Task: estimate the transition-state theory on ωB97M-V//r2SCAN+rVV10 result for the reaction O-H* + HfCl4 → O-HfCl3* + HCl at a full inhibitor layer of aniline (bound by aniline + OH* → C6H6N* + H2O; 4.2 per nm²), less one molecule per cell, on amorphous HfO₂ with 6.7 OH/nm² (1.19 nm² supercell, gas pressure 10 Pa) (remark: not checked against measurements; from a constrained structure, not a true saddle; one patch of a glass that a learned potential made; the top may be a constrained point on the way into the layer; with estimated vibrations).
Answer: log10 of the net rate per site in s⁻¹, ignoring competing reactions (250 °C) 4.0 and log10 of the net rate per site in s⁻¹, ignoring competing reactions (350 °C) 3.7

Q: What does transition-state theory on rev-vdW-DF2//r2SCAN+rVV10 give for the reaction HfI4 → HfI3* + I* at a full inhibitor layer of (dimethylamino)trimethylsilane (bound by SiMe3(NMe2) → SiC5H14N* + ½ H2; 2.0 per nm²) on clean W(110) surface (1.48 nm² supercell, gas pressure 10 Pa) (remark: not checked against measurements; from a constrained structure, not a true saddle; the inhibitors move aside, over an unknown barrier; the rate leaves out the wait in a deeper state, so may be far too fast; the top may be a constrained point on the way into the layer; with estimated vibrations)?
A: The log10 of the net rate per site in s⁻¹, ignoring competing reactions (150 °C) is 0.3 and the log10 of the net rate per site in s⁻¹, ignoring competing reactions (250 °C) is -0.4.

Task: estimate the transition-state theory on rev-vdW-DF2//r2SCAN+rVV10 result for the reaction O-H* + Mn(iPr-amd)2 → O-Mn(iPr-amd)* + HiPr-amd (Mn(iPr-amd)2 = bis(N,N'-diisopropylacetamidinato)manganese) at a full inhibitor layer of (dimethylamino)trimethylsilane (bound by SiMe3(NMe2) + H* → SiC3H9* + C2H7N; 0.7 per nm²) on methylated amorphous SiO₂ with 2.8 Si-CH₃/nm² and 1.4 OH/nm² (model of SiOCH) (1.45 nm² supercell, gas pressure 10 Pa) (remark: not checked against measurements; from a constrained structure, not a true saddle; one patch of a glass that a learned potential made; the product can fall back, so it assumes a further step that takes 1 s; the slab may have a lower form; with estimated vibrations).
Answer: log10 of the net rate per site in s⁻¹, ignoring competing reactions (150 °C) -1.6, log10 of the net rate per site in s⁻¹, ignoring competing reactions (250 °C) -2.6 and log10 of the net rate per site in s⁻¹, ignoring competing reactions (350 °C) -3.2

Task: estimate the transition-state theory on rev-vdW-DF2//r2SCAN+rVV10 result for the reaction Ru(acac)3 → C15H20O6Ru* + H* (by C-H scission; Ru(acac)3 = tris(acetylacetonato)ruthenium) at a full inhibitor layer of (dimethylamino)trimethylsilane (bound by SiMe3(NMe2) → SiC5H14N* + ½ H2; 1.9 per nm²) on bare Ru(0001) (1.57 nm² cell, gas at 10 Pa) (remark: not checked against measurements; an unconfirmed saddle; assumes that the H is carried off; the inhibitors move aside, over an unknown barrier; with estimated vibrations).
Answer: log10 of the net rate per site in s⁻¹, ignoring competing reactions (150 °C) -7.4, log10 of the net rate per site in s⁻¹, ignoring competing reactions (250 °C) -7.3 and log10 of the net rate per site in s⁻¹, ignoring competing reactions (350 °C) -7.2

Q: What does transition-state theory on rev-vdW-DF2//r2SCAN+rVV10 give for the reaction [C4H9S]* + SiH3(NSi2H6) → NSi2H6* + [C4H9S]SiH3 at a full inhibitor layer of butanethiol (bound by BuSH → C4H9S* + ½ H2; 5.6 per nm²) on bare TiN(100) surface (1.78 nm² supercell, gas pressure 10 Pa) (remark: not checked against measurements; from a constrained structure, not a true saddle; the final products' energy is unknown; the reference layer relaxed to a lower form; with estimated vibrations)?
A: The log10 of the net rate per site in s⁻¹, ignoring competing reactions (150 °C) is -56.5, the log10 of the net rate per site in s⁻¹, ignoring competing reactions (250 °C) is -46.4 and the log10 of the net rate per site in s⁻¹, ignoring competing reactions (350 °C) is -39.5.

Q: What does transition-state theory on rev-vdW-DF2//r2SCAN+rVV10 give for the reaction [C2H3O2]* + HfCp(OMe)3 → OMe* + [C2H3O2]Hf(C5H5)(OMe)2* (HfCp(OMe)3 = (cyclopentadienyl)trimethoxohafnium) at a full inhibitor layer of acetic acid (bound by AcOH → C2H3O2* + ½ H2; 6.7 per nm²), less one molecule per cell, on bare Cu(111) (1.48 nm² cell, gas at 10 Pa) (remark: not checked against measurements; the product can fall back, so it assumes a further step that takes 1 s; with estimated vibrations)?
A: The log10 of the net rate per site in s⁻¹, ignoring competing reactions (150 °C) is -13.4, the log10 of the net rate per site in s⁻¹, ignoring competing reactions (250 °C) is -13.0 and the log10 of the net rate per site in s⁻¹, ignoring competing reactions (350 °C) is -13.5.

Task: estimate the transition-state theory on rev-vdW-DF2//r2SCAN+rVV10 result for the reaction [C2H4S2]H* + Hf(NMe2)4 → [C2H4S2]Hf(NMe2)3* + HNMe2 (Hf(NMe2)4 = tetrakis(dimethylamido)hafnium) at a full inhibitor layer of 1,2-ethanedithiol (bound by ethanedithiol + NH2* → C2H5S2* + NH3; 3.4 per nm²) on amorphous Si3N4 with 4.3 NH2 and 4.3 NH per nm² (1.16 nm² cell, gas at 10 Pa) (remark: not checked against measurements; its edge-sharing tetrahedra may be unusually reactive; one patch of a glass that a learned potential made; the reference layer relaxed to a lower form; the slab has a lower form; the top may be a constrained point on the way into the layer; with estimated vibrations).
Answer: log10 of the net rate per site in s⁻¹, ignoring competing reactions (150 °C) 2.8, log10 of the net rate per site in s⁻¹, ignoring competing reactions (250 °C) 1.7 and log10 of the net rate per site in s⁻¹, ignoring competing reactions (350 °C) 1.0